Crystal & Symmetry & Theory & Result \\
\hline
Mo2AsP3 & Cm & r²SCAN & real relative permittivity (n² − k²) at 633 nm 20; imaginary permittivity ε″ at 633 nm 17 \\
Ca6As2PI3 & C2/m, No. 12 & r²SCAN+rVV10 & effective hole mass parallel to b 1.6 mₑ; effective hole mass parallel to a 1.6 mₑ; effective mass of holes along c* 2.6 mₑ \\